Calculations on Ag2CuSbSe4 (space group I-4, tetragonal) with PET-MAD-S 1.6 (machine-learned potential) yield a ΔHf of -0.18 eV/atom.
Calculations on HgF2 (space group Pnma) with DFT (PBEsol) yield a softest optical mode frequency at q = 0 (negative if unstable) of 35.39 cm^-1.
Calculations on GeS2 (space group P21, monoclinic) with HSE06 hybrid DFT yield a ΔHf of -0.27 eV/atom. Measurements on GeS2 (phase not stated) find a formation enthalpy of -125.4 kJ/mol (298 K).
Calculations on zinc-blende AlN (+3.38% [110]/[001] shear strain) with PBEsol on HSE06 bands + SOC yield an isotropically averaged electron mobility μe at 300 K of 614.8 cm²/(V s) and a p-type carrier mobility at 300 K (orientational average) of 55.19 cm²/(V s). As measured, unstrained AlN (P63mc) has an electron mobility of 426 cm²/(V s). As measured, unstrained AlN (wurtzite, P63mc) has a hole mobility of 14 cm²/(V s) (300 K, intrinsic).